r2SCAN gives hcp-Ru STGB (20-21)[1-210] with Ta solute (solute coverage of one atom per 0.72 nm²) (remark: this method missed its lab check) a segregation energy from a substitutional site in bulk Ru (negative if bound) (most stable site) of -0.54 eV.